Computed values

crystal  symmetry  case  theory  remark  result
InGaZnO4  P2/m  Zn on Ga's site, Ga and Zn ordered in rows, charge 0, spin 1/2, about Cs symmetry, nucleus: In with 6 O at 2.15 to 2.25 Å, 3.15 Å from the atom with the most spin  HSE06  -  e²Qq/h of ¹¹⁵In 193 MHz; η_Q 0.50; ∫(ρ↑ − ρ↓) dV over the atom's Voronoi cell -0.002 electrons; N_s↑ − N_s↓ in the atom's PAW sphere -0.001 electrons; local p-channel spin population (PAW-sphere projection) -0.001 electrons
the aqueous cleavage of the Zr-O bond of Zr(OH)3-OZr(OH)3 (a cluster model of ZrO2) by F⁻  -  3 further explicit waters, etchant at 1 mol/L, a path on which the metal first binds the new group  PBE0-D3(BJ)/SMD//B3LYP-D4  this method missed its lab check; the change with temperature is unreliable; the metal has fewer neighbors than in many solids, so may react far more easily than its film; the metal may hold too few waters; ωB97M-V's barriers on metals are below measured ones; forms with a further bridge, which can be much lower, were left out  log10 of the per-bond transition state theory rate in s⁻¹ at 80 °C in 1 M etchant 5.7